crystal & theory & Bi-O bond distance to the departing ligand in the reactant complex [Å] & summed Wiberg-Mayer bond order to the departing ligand & relaxed force constant of the dissociating bond [N/m] & QTAIM charge of the leaving ligand in the reactant [e] & non-ZPE-corrected dissociation energy to fragments in their unrelaxed geometries [kJ/mol] \\
\hline
gas-phase reaction BiH2(OtBu) → BiH2 + OtBu & PBE0-D3(BJ) & 2.066 & 0.77 & 258 & -0.59 & 244 \\
gas-phase reaction BiH2(OSiMe3) → BiH2 + OSiMe3 & PBE0-D3(BJ) & 2.057 & 0.74 & 276 & -0.62 & 307 \\